DFT results

crystal & symmetry & case & theory & remark & work function [eV] \\
\hline
PdNi$_{6}$ & R$\bar{3}$m & (11$\bar{2}$0) face, 6.3 Å slab & DFT-PBEsol & - & 4.69 \\
TaTcIrAl & F-43m & (110) surface, 8.7 Å film & DFT-PBEsol & - & 4.72 \\
Sc2Pt5Zn & - & (100) film, about 8 Å thick (on the ordered crystal's own axes), with Ir for the outermost Pt & hybrid DFT (HSE06) & - & 4.04 \\
Ni2AuIn4 & - & (10-11) film, about 7 Å thick (on the ordered crystal's own axes), with Ag for the outermost In & DFT (r2SCAN) & - & 4.28 \\
YPt$_{3}$As & I4mm & (100) face, 8.0 Å slab & hybrid DFT (HSE06) & - & 3.95 \\
HfIrGe & P6$_{3}$mc & (10$\bar{1}$0) face, 11.0 Å slab & DFT (r2SCAN) & doubtful: the cells may differ in a second way, such as a distortion that only some of them made, so their differences needn't come from the stated change & 4.78 \\
LaPtGa2Al & Imm2 & (100) surface, 8.5 Å film & r2SCAN+SOC & - & 3.91 \\
HfPtGe & P$\bar{6}$2m & (10$\bar{1}$0) face, 5.8 Å slab & DFT-PBEsol & - & 4.05 \\
CrRh$_{3}$ & P$\bar{6}$m2 & (11$\bar{2}$0) face, 8.0 Å slab & HSE03 & - & 4.32 \\
CoMnS$_{3}$ & P2$_{1}$/m & (010) face, 8.2 Å slab & hybrid DFT (HSE06) & doubtful & 5.77 \\
CaHgSn & P6$_{3}$mc & (10$\bar{1}$0) face, 16.6 Å slab & DFT (r2SCAN) & - & 4.15 \\
BaPt$_{4}$Si$_{4}$ & I4/m & (001) face, 4.6 Å slab & MS0 & - & 4.89 \\